Computed values

DFT (r2SCAN) gives the calcium copper antimonide CaCuSb (P63/mmc, hexagonal) a density of states within about 0.4 eV of the Fermi level of 0.137 states/eV per atom. hybrid DFT (HSE06) gives a CdMgSSe(100) slab (Pmn21, orthorhombic) (6.2 Å thin film) a surface energy of 0.43 J/m². PET-OMat-S (machine-learned potential) predicts that Ag substituting for Au in A15 Ta3Au (Pm-3n) (1 in 8) has a substitution energy of 1.20 eV. DFT-PBEsol gives a BCo6Sn2(111) slab (Fm-3m, cubic) (4.3 Å thin film) a density of states within about 0.2 eV of the Fermi level of 1.537 states/eV per atom and a largest spin moment on one atom of 1.015 μB. DFT (r2SCAN) gives a neutral W vacancy in Ti-Nb-W-Al compound TiNbW2Al12 (Pmmm, orthorhombic) (32-site supercell) a mean outward shift of the defect site's first shell of neighbours of -0.025 Å and a largest shift of a host atom of 0.102 Å. DFT (r2SCAN) predicts that the (110) surface of Mg4ZrAg5 (P4/mmm) (9.0 Å film) has a work function of 3.98 eV. hybrid DFT (HSE06) predicts that a substitutional Y impurity at the Sc site in La-Sc-Al compound LaScAl2 (Fm-3m, cubic) (1/8 substitution) has a density of states within about 0.4 eV of the Fermi level of 0.340 states/eV per atom. HSE06+D3 gives a two-dimensional structure of Mo2S4Te2W (Cm, monoclinic) (2 layers thick) a calculated smallest direct gap of 1.990 eV. PET-MAD-S 1.6 (machine-learned potential) predicts that neutral antisite Pb on the Te sublattice (next to 3 Pb and 3 Sn) in lead cadmium tin telluride Pb2CdSnTe4 (R3m, rhombohedral) (relative to the pure elements, supercell of 32 atoms) has a defect formation energy of 1.75 eV. DFT-PBEsol predicts that a film with its surfaces parallel to the (001) planes of Zr-Nb-Bi compound Zr3NbBi (film thickness ~11 Å, plane indexed on the ordered lattice, Sb replacing the outermost Bi atoms) has a mean distance to the nearest neighbour of 2.924 Å, a height between the outermost atoms of 8.910 Å and a distance from a replaced site to the nearest atom of the rest of the film of 2.944 Å. hybrid DFT (HSE06) predicts that a neutral Rh vacancy in Y-Sc-Rh-Pt compound YScRhPt (P4mm, tetragonal) (relative to the pure elements, supercell of 32 atoms) (remark: doubtful: it includes the strain energy of another functional's geometry) has a defect formation energy of 2.09 eV. hybrid DFT (HSE06) predicts that neutral antisite Al on the As sublattice (next to 2 Al and 2 In) in indium aluminum arsenide InAl2As3 (Cmc21, orthorhombic) (relative to the pure elements, supercell of 36 atoms) (remark: doubtful: it includes the strain energy of another functional's geometry) has a defect formation energy of 3.76 eV.